DFT results

AlTi (space group P4/mmm), randomly distributed Ti_Al substitutional defects, 5.9 per 100 lattice sites, or 12% of the Al sites
functional: DFT (PBEsol)
DOS at E$_F$: 0.96 states/(eV atom)

N$_2$O* dissociation to N$_2$* + O* at the (111) surface of nickel
functional: harmonic transition-state theory on optB88-vdW//rev-vdW-DF2
remark: the same calculation in rev-vdW-DF2 missed its lab check on barriers
log10 k$_{fwd}$ (s⁻¹) at 200 °C: 11.9
log10 k$_{fwd}$ (s⁻¹) at 300 °C: 12.0
log10 k$_{fwd}$ (s⁻¹) at 400 °C: 12.1
log₁₀(k_−1/s⁻¹), reverse step, per site with θ = 1 for each reacting adsorbate, T = 300 °C: -13.2
log10 of the probability of reaction per surface impingement from the gas at 300 °C: -0.1

the L12 Al3Sc(111) / 4 atomic planes of W2N (fcc metal with ordered N in half of its octahedral holes)(001) / L12 Al3Sc(111) junction, listed from the bottom up, matched at 3:5:3 surface cells, strained by up to 3.1%, close-packed rows parallel, the two leads twinned
functional: DFT (r2SCAN)
remark: this method missed its lab check; an idealized interface
work of adhesion, W$_2$N and upper Al$_3$Sc: 2.73 J m⁻²

thermal ALD of CuAl2 on Al-terminated θ-CuAl2(001) from Cu(hfac)2, then Al(CH3)2Cl, then H2, doses: 10 Pa for 2 s then 100 Pa for 10 s then 100 Pa for 10 s, with 5 s purges, hfac: hexafluoroacetylacetonate
functional: a mean-field microkinetic model on RPBE//rev-vdW-DF2 (worse than guessing on published processes)
remark: this model missed its lab check; the precursor already loosens a ligand as it lands; the model has no sink for the precursor's carbon, so any that stays limits growth; saturation is unsure, as dense layers rebuild the surface; no growth of CuAl2, with solid Al2O3 favoured; that may be false, as this functional puts deposition too far uphill
net GPC (Al, 100 °C): 0.00 atoms/nm²
net GPC (Cu, 100 °C): 0.00 atoms/nm²

the reaction Mo(N(CH3)2)4* + O* → Mo(CH3NCH2)(N(CH3)2)3* + OH* on Mo(321)
functional: harmonic transition-state theory on RPBE//rev-vdW-DF2
log10 of the forward rate constant in site⁻¹ s⁻¹ at 200 °C and unit coverages: 7.8
log10 of the forward rate constant in site⁻¹ s⁻¹ at 300 °C and unit coverages: 8.8
log10 of the forward rate constant in site⁻¹ s⁻¹ at 400 °C and unit coverages: 9.6
log₁₀(k_−1/s⁻¹), reverse step, per site with θ = 1 for each reacting adsorbate, T = 300 °C: 3.7

interstitial F in a stack of orthorhombic Hf0.5Zr0.5O2 between TiN(111) electrodes, 1.1 Å from the electrode's outer plane at interface 1, 6.3×10¹³ per cm²
functional: LAK
remark: one site in one model; not checked against measurements
formation energy at the Fermi energy of the electrode, using the F$_2$ molecule as the chemical potential reference: -4.79 eV

pseudomorphic Ru on Ag(111), 1 monolayer
functional: r2SCAN+rVV10
work function Φ: 5.15 eV
nearest-neighbour distance between first-layer atoms and substrate Ag atoms: 2.82 angstrom
atoms-in-molecules (AIM) charge per atom of the first layer: -0.01 e
absolute Hirshfeld spin moment per atom of the top layer: 1.76 μ_B
d-band center (ε$_d$) of the topmost layer relative to E$_F$: -0.97 eV

the gas-phase dissociative ionization e⁻ + AlMe2(NHtBu) → AlMe(NHtBu)⁺ + CH3 + 2 e⁻
functional: PBE0-D3(BJ)//ωB97X-D3(BJ)
remark: not checked against measurements
thermochemical threshold at 0 K: 9.25 eV

amorphous Ga-Zn mixed oxide with a molar Ga-to-Zn ratio of 1:1, O atom (bonded to 3 Ga; 2.85 Å from the defect) at interstitial H (charge +1; as a hydroxyl; nearest metals Ga at 2.4 Å, Ga at 2.6 Å, Zn at 2.6 Å, Zn at 2.6 Å and Zn at 2.6 Å)
functional: HSE06 on r2SCAN geometries
remark: such values missed their lab check; a learned potential made the glass; includes a lasting rearrangement of the glass
¹⁷O quadrupole coupling constant (C_Q): 5.78 MHz

gas-phase reaction between VOCl$_3$ and BH$_3$ yielding the addition product VH(BH$_2$O)Cl$_3$
functional: ωB97X-D3(BJ)
V Hirshfeld charge (product): 0.41 e
B Hirshfeld charge (product): 0.25 e

the reaction C2H6* → 2 CH3* on Rh(111)
functional: harmonic transition-state theory on RPBE//rev-vdW-DF2
log₁₀(k_−1/s⁻¹), reverse step, per site with θ = 1 for each reacting adsorbate, T = 300 °C: -0.3
log10 of the probability of reaction per surface impingement from the gas at 300 °C: -24.1

(110)-oriented silicon terminated with one hydrogen per topmost surface atom, (tert-butyl)phosphine adsorbed, 1.25 nm² cell
functional: rev-vdW-DF2//r2SCAN+rVV10
remark: not checked against measurements
molecular ΔE$_{ads}$ (negative for binding): -0.31 eV

(0001)-oriented wurtzite AlN between short-circuited oxygen-terminated RuO$_2$(100) electrodes, 8 cation planes thick, rutile RuO2 strained to fit the film, single domain, planes counted from the interface that the polarization points away from
functional: r2SCAN+rVV10
remark: not checked against measurements; an electrode reconstructed; an interface reacted
local cation–anion polar displacement normal to the interface at cation plane 7: 0.56 angstrom
local cation–anion polar displacement normal to the interface at cation plane 8: 0.39 angstrom

cleavage of fluorine from surface-bound SiClF$_3$, with SiClF$_2$ and F both staying adsorbed, on C54-TiSi$_2$(111) terminated by silicon
functional: harmonic transition-state theory on RPBE//rev-vdW-DF2
remark: DFT didn't follow the whole path
log₁₀(k_−1/s⁻¹), reverse step, per site with θ = 1 for each reacting adsorbate, T = 300 °C: 2.6
log10 of the probability of reaction per surface impingement from the gas at 300 °C: -14.7

a 3-atom Co cluster on Al(111)
functional: r2SCAN+rVV10
remark: this method missed its lab check; reactions weren't searched for, so a lower one may exist
energy of the configuration with broken surface bonds relative to the lowest-energy intact one: -1.26 eV

rutile O$_2$Ti, titanium vacancy ($\mathrm{V_{Ti}}$), charge -3, spin 1/2, about C1 symmetry, nucleus: O with 3 Ti at 1.94 to 2.00 Å, 2.45 Å from the atom with the most spin
functional: hybrid DFT (HSE06)
remark: this charge is never the stable one
¹⁷O A$_{iso}$: -23.2 MHz
uniaxial hyperfine constant b of the oxygen-17 nucleus (A∥ = a + 2b): -18.1 MHz
electric quadrupole interaction constant eQV_zz/h of O-17: 1.64 MHz
η$_Q$: 0.86
local spin population from Voronoi analysis: 0.106 electrons
spin-up minus spin-down s occupation in the atom's PAW sphere: 0.004 electrons